Compound & System & Functional & Remark & Result \\
\hline
clean (100)-oriented TiN surface & reaction Cu(dmap)2 → Cu(dmap)* + dmap* (Cu(dmap)2 = bis(1-dimethylamino-2-propoxo)copper) at a full inhibitor layer of aniline (bound by aniline → C6H6N* + ½ H2; 4.5 per nm²), 1.78 nm² supercell, gas pressure 10 Pa & transition-state theory on optB88-vdW//r2SCAN+rVV10 & not checked against measurements; a surface atom is drawn up, over an unknown barrier; from a constrained structure, not a true saddle; its electronic state is in doubt; with estimated vibrations & Arrhenius activation energy of the reaction from the adsorbed state at 250 °C 4.65 eV; decadic logarithm of the rate coefficient in s⁻¹ for reaction out of the adsorbed state at 250 °C -32.4 \\
bare W(110) & reaction [C4H11O3Si]H* + HfCp(NMe2)3 → [C4H11O3Si]Hf(C5H5)(NMe2)2* + HNMe2 (HfCp(NMe2)3 = (cyclopentadienyl)tris(dimethylamido)hafnium) at a full inhibitor layer of butyltrihydroxysilane (bound by Si(nBu)(OH)3 → SiC4H11O3* + ½ H2; 5.4 per nm²), 1.48 nm² cell, gas at 10 Pa & transition-state theory on rev-vdW-DF2//r2SCAN+rVV10 & not checked against measurements; from a constrained structure, not a true saddle; with estimated vibrations & Arrhenius activation energy of the reaction from the adsorbed state at 250 °C 5.30 eV; decadic logarithm of the rate coefficient in s⁻¹ for reaction out of the adsorbed state at 250 °C -42.9; log10 of the reactive sticking coefficient at 250 °C -58.5 \\
amorphous HfO2 with 6.7 OH per nm² & reaction O-H* + Y(MeCp)3 → O-Y(MeCp)2* + MeCpH (Y(MeCp)3 = tris(methylcyclopentadienyl)yttrium) at a full inhibitor layer of (dimethylamino)trimethylsilane (bound by SiMe3(NMe2) + H* → SiC3H9* + C2H7N; 2.5 per nm²), less one molecule per cell,, 1.19 nm² cell, gas at 10 Pa & transition-state theory on HSE06-D3(BJ)//r2SCAN+rVV10 & not checked against measurements; one patch of a glass that a learned potential made; with estimated vibrations & Arrhenius activation energy of the reaction from the adsorbed state at 250 °C 1.23 eV; decadic logarithm of the rate coefficient in s⁻¹ for reaction out of the adsorbed state at 250 °C -1.1; log k$_{b}$ (base 10, backward reaction, s⁻¹) at 250 °C 7.0; log10 of the reactive sticking coefficient at 250 °C -8.4 \\
clean (111) surface of copper & reaction Ru(acac)2(CO)2 → Ru(acac)(CO)2* + acac* (Ru(acac)2(CO)2 = bis(acetylacetonato)dicarbonylruthenium) at a full inhibitor layer of butanethiol (bound by BuSH → C4H9S* + ½ H2; 6.1 per nm²), 1.48 nm² supercell, gas pressure 10 Pa & transition-state theory on optB88-vdW//r2SCAN+rVV10 & not checked against measurements; a surface atom is drawn up, over an unknown barrier; from a constrained structure, not a true saddle; its electronic state is in doubt; with estimated vibrations & Arrhenius activation energy of the reaction from the adsorbed state at 250 °C 2.52 eV; decadic logarithm of the rate coefficient in s⁻¹ for reaction out of the adsorbed state at 250 °C -11.5; log10 of the reactive sticking coefficient at 250 °C -25.2 \\
a-SiO$_{2}$ slab with 4.1 surface OH per nm² & reaction O-H* + HfCl4 → O-HfCl3* + HCl at a full inhibitor layer of (dimethylamino)dimethyl(octyl)silane (bound by SiMe2(nOct)(NMe2) + H* → SiC10H23* + C2H7N; 2.8 per nm²), 1.45 nm² supercell, gas pressure 10 Pa & transition-state theory on rev-vdW-DF2//r2SCAN+rVV10 & not checked against measurements; one patch of a glass that a learned potential made; the slab has a lower form; with estimated vibrations & Arrhenius activation energy of the reaction from the adsorbed state at 250 °C 2.37 eV; decadic logarithm of the rate coefficient in s⁻¹ for reaction out of the adsorbed state at 250 °C -11.3; log k$_{b}$ (base 10, backward reaction, s⁻¹) at 250 °C 12.1; log10 of the reactive sticking coefficient at 250 °C -23.4 \\
amorphous Si$_{3}$N$_{4}$ with surface densities of 4.3 NH$_{2}$ and 4.3 NH per nm² & reaction N-H* + HfCl4 → N-HfCl3* + HCl at a full inhibitor layer of phenol (bound by phenol → C6H5O* + H*; 1.7 per nm²), less one molecule per cell,, 1.16 nm² supercell, gas pressure 10 Pa & transition-state theory on rev-vdW-DF2//r2SCAN+rVV10 & not checked against measurements; its edge-sharing tetrahedra may be unusually reactive; one patch of a glass that a learned potential made; the slab has a lower form; with estimated vibrations & Arrhenius activation energy of the reaction from the adsorbed state at 250 °C 0.34 eV; decadic logarithm of the rate coefficient in s⁻¹ for reaction out of the adsorbed state at 250 °C 9.8; log10 of the reactive sticking coefficient at 250 °C 0.0 \\
clean (0001) surface of ruthenium & reaction Ru(EtCp)2 → C14H17Ru* + H* (by C-H scission; Ru(EtCp)2 = bis(ethylcyclopentadienyl)ruthenium) at a full inhibitor layer of CF3C2H4SH (bound by CF3C2H4SH → C3H4SF3* + ½ H2; 5.7 per nm²), 1.57 nm² supercell, gas pressure 10 Pa & transition-state theory on optB88-vdW//r2SCAN+rVV10 & not checked against measurements; from a constrained structure, not a true saddle; with estimated vibrations & Arrhenius activation energy of the reaction from the adsorbed state at 250 °C 6.86 eV; decadic logarithm of the rate coefficient in s⁻¹ for reaction out of the adsorbed state at 250 °C -53.3; log10 of the reactive sticking coefficient at 250 °C -65.4 \\
amorphous MoO3 with 4.1 OH per nm² (a model of molybdenum's native oxide), carrying the product of O-H* + Ru(EtCp)2 → O-Ru(EtCp)* + EtCpH & reaction Ru(EtCp)* + H2 → RuH(EtCp)* + H* (with that H on an atom that held the fragment), 1.46 nm² supercell, gas pressure 10 Pa & transition-state theory on optB88-vdW//r2SCAN+rVV10 & not checked against measurements; from a constrained structure, not a true saddle; one patch of a glass that a learned potential made; the reference surface relaxed to a lower form; with estimated vibrations & Arrhenius activation energy of the reaction from the adsorbed state at 250 °C 0.87 eV; decadic logarithm of the rate coefficient in s⁻¹ for reaction out of the adsorbed state at 250 °C 2.6; log k$_{b}$ (base 10, backward reaction, s⁻¹) at 250 °C 7.6; log₁₀ of the forward reaction rate per surface site (s⁻¹) at 250 °C, back reaction ignored -4.4 \\